Compound & Symmetry & Functional & Shear modulus G [GPa] & Elastic modulus (E) [GPa] \\
\hline
monoclinic ScB$_{3}$O$_{6}$ & C2 & r²SCAN+rVV10 & 27 & 73 \\
tetragonal CaMg$_{4}$Ga$_{2}$ intermetallic & P4$_{2}$/mnm & r²SCAN & 15 & 40 \\
orthorhombic C$_{4}$N$_{6}$ & Cmce & r²SCAN+rVV10 & 6 & 16 \\
orthorhombic barium zinc arsenide Ba$_{2}$ZnAs$_{2}$ & Ibam & r²SCAN & 22 & 55 \\
orthorhombic thulium orthoferrite & Pnma & r²SCAN+U+rVV10 & 96 & 249 \\
cubic thallium niobium sulfide Tl$_{3}$NbS$_{4}$ & I$\bar{4}$3m & r²SCAN & 6 & 17 \\
cubic ordered Hg$_{0.25}$Cd$_{0.75}$Te & P$\bar{4}$3m & r²SCAN & 14 & 38 \\
cubic scandium iridium antimonide ScIrSb & F$\bar{4}$3m & r²SCAN & 56 & 148 \\
monoclinic calcium vanadium tungsten oxide Ca$_{2}$VWO$_{6}$ & P2$_{1}$/c & r²SCAN & 92 & 233 \\
hexagonal ThCo$_{2}$Ga$_{3}$ intermetallic & P6/mmm & r²SCAN & 74 & 186 \\
monoclinic Mg$_{3}$Se$_{2}$S & Cc & r²SCAN+rVV10 & 18 & 49 \\
cubic ordered In$_{0.875}$Al$_{0.125}$P & F$\bar{4}$3m & r²SCAN & 36 & 92 \\